| compound | case | theory | remark | initial-state O 1s core-level binding energy shift relative to the O average in the defect-free film [eV] | defect-induced initial-state shift in the O 1s binding energy of the same atom [eV] |
|---|---|---|---|---|---|
| amorphous InGaZnO₄ generated with a cooling rate of 270 K/ps | O atom (bonded to 1 Ga and 2 Zn; 2.50 Å from the defect) at interstitial H (charge +1; as a hydroxyl; nearest metals Zn at 2.6 Å, In at 2.6 Å, In at 2.7 Å, Ga at 3.4 Å and Ga at 3.4 Å) | r²SCAN | not checked against measurements; a learned potential made the glass; without the cell's charged background, about 0.2 eV higher per unit of positive charge; with the core hole its sign may differ | -0.04 | 0.46 |